First-principles data

the gas-phase oxidative addition RuH2(PF3)3 + Si2H6 → RuH2(SiH3)2(PF3)3 by PW6B95-D3(BJ)//ωB97X-D3(BJ) (remark: the same calculation in ωB97M-V missed its lab check on transition metals' reaction enthalpies; an atom bridges the metal and another atom in the product; the path may end in a higher isomer of the product) -> enthalpy change from reactants to products at 298 K -142.8 kJ/mol
the gas-phase abstraction MoO2(acac)2 + OH → MoO2(CH3C(O)CHC(CH2)O)(acac) + H2O, acac: acetylacetonate by ωB97M-V//ωB97X-D3(BJ) (remark: this method missed its lab check on transition metals' reaction enthalpies) -> enthalpy change from reactants to products at 298 K -101.0 kJ/mol, ΔG of reaction at 100 °C and 1 bar -105.3 kJ/mol, ΔG of reaction at 200 °C and 1 bar -106.4 kJ/mol, ΔG of reaction at 300 °C and 1 bar -107.7 kJ/mol, ΔG of reaction at 400 °C and 1 bar -108.9 kJ/mol
the gas-phase insertion ReCl5 + SiH2 → Re(SiH2Cl)Cl4 by PBE0-D3(BJ)//ωB97X-D3(BJ) (remark: the same calculation in ωB97M-V missed its lab check on transition metals' reaction enthalpies; strong spin-orbit coupling is left out; the bond is only partly broken in the product) -> enthalpy change from reactants to products at 298 K -295.6 kJ/mol
gas-phase oxidative addition Rh(EtCp)(CO) + H2O → RhH(EtCp)(OH)(CO) by PW6B95-D3(BJ)//ωB97X-D3(BJ) (remark: the same calculation in ωB97M-V missed its lab check on transition metals' reaction enthalpies) -> enthalpy change from reactants to products at 298 K -41.9 kJ/mol
the gas-phase reaction Hf(CH3O)(MeCp)2(CH3) + Si(O)(OSiH3)2 → Hf(OSi(OCH3)(OSiH3)2)(MeCp)2(CH3), second reactant: a molecular model of a silanone, which is an Si=O; surface modeled: silica by PW6B95-D3(BJ)//ωB97X-D3(BJ) (remark: not checked against measurements) -> enthalpy change from reactants to products at 298 K -345.7 kJ/mol
the gas-phase reaction CH3CH2NH2 → C2H4 + NH3 by ωB97M-V//PBE0-D3(BJ) -> molar enthalpy of reaction at 298 K 61.1 kJ/mol
reaction of SiH2I2 with SiH2Cl2 to form SiHCl2SiHI2 and H2 in the gas phase by ωB97M-V//ωB97X-D3(BJ) (remark: not checked against measurements) -> enthalpy change from reactants to products at 298 K 11.0 kJ/mol, ΔG of reaction at 100 °C and 1 bar 27.5 kJ/mol, ΔG of reaction at 200 °C and 1 bar 32.5 kJ/mol, ΔG of reaction at 300 °C and 1 bar 37.4 kJ/mol, ΔG of reaction at 400 °C and 1 bar 42.1 kJ/mol
vapor-phase ligand metathesis of HfHF3 with AlH3 giving HfH2F2 and AlH2F by r2SCAN-D4//ωB97X-D3(BJ) (remark: not checked against measurements) -> enthalpy change from reactants to products at 298 K 47.0 kJ/mol